Computed values

orthorhombic copper germanate by r2SCAN+U+rVV10 -> heat of formation -1.45 eV per atom